TiTaN2 in I4_1/amd, O at an interstitial site, P_O2 = 1 bar, solid solution only, compounds not considered
functional: PBEsol on rescaled r²SCAN geometries
remark: not checked against measurements; the real crystal is probably full of vacancies, unlike this ideal one
log₁₀ solubility of O (O/host atomic ratio) at 100 °C: -24.4
log₁₀ solubility of O (O/host atomic ratio) at 400 °C: -15.8
log₁₀ solubility of O (O/host atomic ratio) at 800 °C: -11.8

W2C in P-31m, O at an interstitial site, P_O2 = 1 bar, solid solution only, compounds not considered
functional: DFT (r2SCAN)
remark: not checked against measurements; beyond the dilute limit, so only a formal value
log₁₀ solubility of O (O/host atomic ratio) at 100 °C: 1.3
log₁₀ solubility of O (O/host atomic ratio) at 400 °C: -1.5